Calculated properties

We ran DFT (PBE) on BaCaSn2O6 (space group Fm-3m) and found that its electron effective mass m* is 0.17 m₀. When a two-dimensional crystal of r-BN (thickness of 3 layers) is calculated with non-SCC DFTB+LJ (tight binding), the electron effective mass m* is 0.54 m₀. When HfO<sub>8</sub>Ti<sub>2</sub>Zr (space group P422) is calculated with r2SCAN+rVV10, the electron effective mass m* is 3.23 m₀. When a two-dimensional crystal of Bi<sub>2</sub>Sb<sub>4</sub>Se<sub>3</sub>Te<sub>6</sub> (space group C2/m) (thickness of 2 layers) is calculated with r2SCAN meta-GGA, the electron effective mass m* is 0.10 m₀.